hexagonal U3RuRh2Sn3 [P-6], +1% equibiaxial strain in (0001) by r²SCAN (remark: doubtful) → density of states within about 0.2 eV of the Fermi level 0.872 states/eV per atom, spin polarisation near the Fermi level 57.15 %, largest spin moment on one atom 2.127 μB, energy relative to the unstrained cell 1.926 meV/atom, mean in-plane stress, positive in tension 1.573 GPa
CrCu3 [Pm-3m], on the lattice of CrIr3 by BLYP → density of states within about 0.2 eV of the Fermi level 0.467 states/eV per atom, mean Fermi velocity 5.271 10⁵ m/s, spin polarisation near the Fermi level -12.45 %, largest spin moment on one atom 3.663 μB
AgCu3 [Pmmn], on the lattice of AgAl3 by LDA → density of states within about 0.2 eV of the Fermi level 0.347 states/eV per atom
cubic niobium dioxide [Fm-3m] by mBEEF → density of states within about 0.2 eV of the Fermi level 1.172 states/eV per atom, mean Fermi velocity 1.811 10⁵ m/s, energy relative to the I41/a structure 330.3 meV/atom
monoclinic RhSn [C2/m] by mBEEF → density of states within about 0.2 eV of the Fermi level 0.246 states/eV per atom, mean Fermi velocity 4.770 10⁵ m/s
Zr3GaC [Pm-3m] by r²SCAN → density of states within about 0.2 eV of the Fermi level 0.432 states/eV per atom, shear modulus (Hill average) 81.67 GPa, Young's modulus (Hill average) 205.8 GPa, elastic constant C11 292.9 GPa, elastic constant C12 67.77 GPa, elastic constant C44 65.75 GPa
monoclinic Ca5Cd [C2/m] by GGA-PBEsol → density of states within about 0.2 eV of the Fermi level 1.058 states/eV per atom, shear modulus (Hill average) 9.81 GPa, Young's modulus (Hill average) 25.31 GPa, Poisson's ratio (Hill average) 0.290, longitudinal speed of sound in a polycrystal 3.714 km/s, transverse speed of sound in a polycrystal 2.020 km/s
orthorhombic La6GeBi2 [Amm2] by HSE → density of states within about 0.2 eV of the Fermi level 0.902 states/eV per atom